With r2SCAN meta-GGA, we obtain for HgO (R3m) (on the lattice of CdO) a density of electronic states g(E) within roughly 0.2 eV on either side of the Fermi level of 0.084 states/eV per atom.
Calculations on BaRu2Sn2 (I4/mmm) with r2SCAN meta-GGA yield a density of electronic states g(E) within roughly 0.2 eV on either side of the Fermi level of 0.372 states/eV per atom.
Calculations on MgTi2Pd3 (P4/mmm) with DFT (PBEsol) yield a density of electronic states g(E) within roughly 0.2 eV on either side of the Fermi level of 1.009 states/eV per atom, a modulus of rigidity (Hill average) of 54.90 GPa, an E_VRH of 145.9 GPa, a C11 of 200.4 GPa, a C12 of 91.69 GPa and a C13 of 122.3 GPa.
With DFT (PBEsol), we obtain for Co₄FeZn₃ (P4/mmm, no. 123) a density of electronic states g(E) within roughly 0.2 eV on either side of the Fermi level of 1.016 states/eV per atom, a spin polarization ratio near the Fermi energy of -66.26 %, a modulus of rigidity (Hill average) of 82.87 GPa, an E_VRH of 217.3 GPa, a C11 of 243.0 GPa and a C12 of 168.8 GPa.
With HSE06 hybrid DFT, we obtain for AlCNbZr (P6̄m2, no. 187) a density of electronic states g(E) within roughly 0.2 eV on either side of the Fermi level of 0.282 states/eV per atom.
With N12, we obtain for C₂Sc₂V (C2/c, no. 15) a density of electronic states g(E) within roughly 0.2 eV on either side of the Fermi level of 0.568 states/eV per atom.
Calculations on Al₃RhRu₂ (Cmmm, no. 65) (on the lattice of Ru2NiAl3) with DFT (PBEsol) yield a density of electronic states g(E) within roughly 0.2 eV on either side of the Fermi level of 0.611 states/eV per atom.
With r2SCAN meta-GGA, we obtain for TiNb2Ru3 (P4/mmm) a density of electronic states g(E) within roughly 0.2 eV on either side of the Fermi level of 0.948 states/eV per atom.
With DFT (PBEsol), we obtain for Ge₂HfRu₂ (I4/mmm, no. 139) a density of electronic states g(E) within roughly 0.2 eV on either side of the Fermi level of 0.374 states/eV per atom, a modulus of rigidity (Hill average) of 55.02 GPa, an E_VRH of 150.5 GPa, a C11 of 247.7 GPa, a C12 of 162.9 GPa and a C13 of 146.3 GPa.
With TM, we obtain for CuLiPt₂ (Pmmm, no. 47) a density of electronic states g(E) within roughly 0.2 eV on either side of the Fermi level of 0.740 states/eV per atom and a mean Fermi speed of 3.982 10⁵ m/s.
With HSE06 hybrid DFT, we obtain for W3Se4Te2 (P-3m1) a density of electronic states g(E) within roughly 0.2 eV on either side of the Fermi level of 0.218 states/eV per atom.
Calculations on Co₂LaPbSi (I4mm, no. 107) with r2SCAN meta-GGA yield a density of electronic states g(E) within roughly 0.2 eV on either side of the Fermi level of 0.605 states/eV per atom.